Computed values

With GGA-PBEsol, we obtain for a neutral vacant aluminum site (site 1 of 4) in ordered Ga<sub>0.5</sub>Al<sub>0.5</sub>As<sub>0.875</sub>Sb<sub>0.125</sub> in Cm (supercell of 32 atoms) a calculated widest gap near the Fermi level of 0.647 eV and a calculated gap between filled and empty levels of 0.000 eV.